DFT results

We ran DFT-LDA on perovskite CaTiO3 with 1 Ca replaced by La and 1 Ti by Ga in a supercell of 8 formula units (single quasirandom configuration, fully relaxed at zero pressure) (remark: not checked against measurements) and found that its total energy minus the combined energy of 0.875 CaTiO3 and 0.125 LaGaO3, each in the perovskite structure is 13.3 meV per formula unit.
When wurtzite AlN with Mg on 4.17% of the cation sites and V on 2.08% of the cation sites (stress-free, one quasi-random Al45Mg2VN48 cell) is calculated with r2SCAN+rVV10 (remark: not checked against measurements), the a-axis lattice constant is 3.117 angstrom and the c-axis length is 4.980 angstrom.
We ran PW6B95-D3(BJ)//ωB97X-D3(BJ) on the gas-phase addition MoO2(acac)2 + NH3 → MoO(acac)2(NH2)(OH) (acac: acetylacetonate) (remark: not checked against measurements) and found that its enthalpy change of the reaction at 298 K is 64.9 kJ mol⁻¹.
When an In atom (with a share of the trapped electrons; neighbours O at 2.12, 2.13, 2.15 and 2.35 Å; nearest metal Zn at 3.00 Å; 2.68 Å from the defect) at interstitial H (charge -1; as a hydroxyl; nearest metals In at 2.6 Å, In at 2.7 Å, In at 2.7 Å, In at 2.8 Å and In at 2.9 Å) in amorphous In-Ga-Zn oxide (In:Ga:Zn = 10:1:1) is calculated with LAK ΔSCF on r2SCAN geometries (remark: not checked against measurements; a learned potential made the glass; it may ionize in a larger cell; metals trap two of the electrons, and in HSE06 such forms are almost never as stable as charge +1; without the cell's charged background, about 0.2 eV higher per unit of positive charge), the In 3d BE shift vs. mean In BE of the defect-free film is -0.11 eV.
When a Ga atom (with a share of the trapped electrons; neighbours O at 1.89, 1.94 and 1.97 Å; nearest metal Zn at 2.36 Å; 2.51 Å from the defect) at interstitial H (charge -1; as a hydroxyl; nearest metals Ga at 2.3 Å, Ga at 2.5 Å, Ga at 2.6 Å, Zn at 3.1 Å and Zn at 3.1 Å) in Ga-Zn-O in the amorphous phase (Ga:Zn at. ratio 1:2) is calculated with r²SCAN (remark: a learned potential made the glass; metals trap two of the electrons, and in HSE06 such forms are almost never as stable as charge +1), the additional s electron count in the atom's sphere compared with its defect-free value is 0.12.
When adsorbed cyclo-CH2CH2CH2CH2CH2 on the (10-11) surface of ruthenium is calculated with detailed balance with unit sticking on r2SCAN+rVV10//rev-vdW-DF2 (remark: the same calculation in rev-vdW-DF2 missed its lab check on binding energies), the desorption rate constant at 200 °C, log10(k/s⁻¹) is 7.3, the desorption rate constant at 300 °C, log10(k/s⁻¹) is 8.7 and the desorption rate constant at 400 °C, log10(k/s⁻¹) is 9.7.
When H2S adsorbed on bare amorphous InGaZnO4 (coverage 0.86 per nm², intact) is calculated with r2SCAN+rVV10 (remark: not checked against measurements; one small patch, and a learned potential made the glass; at best metastable, as a reacted form is lower in r2SCAN+rVV10), the binding energy to the surface (negative if bound) is -0.91 eV.
We ran ωB97X-D3(BJ) on the gas-phase reaction Al(CH3CH(CH3)O)(CH3)2 + Si(O)(OSiH3)3 → Al(CH3C(CH3)O)(CH3)2 + Si(OH)(OSiH3)3 (second reactant: a molecular model of a non-bridging oxygen, which is an Si-O radical; surface modeled: silica) (remark: the pair has a much lower bound form, so the molecule may stay on the site instead) and found that its change in entropy from reactants to products at 298 K and 1 bar is -3.4 J/(mol K) and its ΣZPE(products) − ΣZPE(reactants) is -5.5 kJ mol⁻¹.
When the gas-phase dissociative electron attachment e⁻ + PH2(NMe2) → PH2⁻ + NMe2 is calculated with r2SCAN-D4//ωB97X-D3(BJ) (remark: not checked against measurements), the 0 K thermochemical threshold energy is 1.35 eV.
When one Rh atom on free-standing monolayer 1H-TaS2 with one Ta vacancy (where it lands) is calculated with rev-vdW-DF2, the Bader partial charge of rhodium is 0.39 e, the local magnetic moment on the Rh atom from Hirshfeld partitioning is 0.00 μB, the spin moment of the whole cell (N↑ − N↓) is 0 μB and the nearest-neighbour Rh–S distance is 2.21 angstrom.
We ran RPBE on LuOs2Si2 (I4/mmm) (remark: not checked against measurements) and found that its G/A (ballistic) across (001) is 0.681 ×10¹⁵ S/m², its G/A (ballistic) across (100) is 0.594 ×10¹⁵ S/m², its G/A (ballistic) across (110) is 0.570 ×10¹⁵ S/m², its G/A (ballistic) across (101) is 0.619 ×10¹⁵ S/m², its G/A (ballistic) across (111) is 0.579 ×10¹⁵ S/m² and its orientation-averaged ballistic conductance per unit area is 0.633 ×10¹⁵ S/m².
We ran r²SCAN on Se on O's site in α-Al2O3 (R-3c) (neutral) and found that its on-site force constant of Se along the softest direction is 13.5 eV/Å², its Se self-force constant in the principal direction of intermediate stiffness is 32.2 eV/Å² and its on-site force constant of Se along the stiffest direction is 44.2 eV/Å².
We ran r²SCAN on an In atom (bonded to 6 O; 3.90 Å from the defect) at interstitial H (charge -1; as a hydroxyl; nearest metals Ga at 2.4 Å, In at 2.4 Å, Ga at 2.4 Å, In at 2.7 Å and Ga at 2.7 Å) in In-Ga-O in the amorphous phase (In:Ga at. ratio 2:1) (remark: such values missed their lab check, which had only other elements; a learned potential made the glass; the structure isn't a minimum in HSE06; metals trap two of the electrons, and in HSE06 such forms are almost never as stable as charge +1) and found that its indium-115 quadrupolar coupling C_Q is -290 MHz and its asymmetry η_Q of the quadrupole coupling tensor is 0.36.
We ran ωB97M-V//PBE0-D3(BJ) on gaseous MoO2Cl2 (partial pressure 10 Pa in 100 Pa of N2) (remark: not checked against measurements) and found that its log10 of the fraction of formula units in monomeric form at equilibrium at 100 °C is 0.0, its log10 of the fraction of formula units in monomeric form at equilibrium at 200 °C is 0.0, its log10 of the fraction of formula units in monomeric form at equilibrium at 300 °C is 0.0 and its log10 of the fraction of formula units in monomeric form at equilibrium at 400 °C is 0.0.
When interstitial C complexed with interstitial C in c-Si (charge -1, C2h symmetry, local vibrational mode: the highest of 5, shared by the defect's C and C) is calculated with r²SCAN, the mode kinetic energy fraction on the defect C with the shorter nearest-neighbor C–Si distance is 0.65, the fraction of the mode's kinetic energy on the defect C atom that is farther from its nearest Si is 0.23, the fraction of the mode's kinetic energy on a Si atom 1.76 Å from the defect's C atom is 0.06, the fraction of the mode's kinetic energy on a Si atom 1.79 Å from the defect's C atom is 0.02 and the angle of the motion from a ⟨111⟩ direction (for the defect's C with the shorter distance to its nearest Si) is 15 degrees.
We ran RPBE on Li on Cu's site in Cu (Fm-3m) (remark: the same calculation in PBEsol missed its lab check) and found that its relaxation volume ΔV_rel is 0.6 Å^3, its strain derivative of the formation energy under tensile biaxial strain in the (111) plane is -7 meV/% and its strain derivative of the defect formation energy under uniaxial tension along [100] is -1 meV/%.